First-principles data

Formula, Symmetry, System, Functional, Result
intermetallic Sc8FeCu2, "C2/m, No. 12", -, MACE-MPA-0 (machine-learned potential), lowest optical phonon at the zone centre (negative if imaginary) 58.64 cm⁻¹
ordered Ba0.5Sr0.5Te, "R3m, No. 160", "(11-20) facet, 4.7 Å thick layer", HISS, calculated smallest direct gap 2.757 eV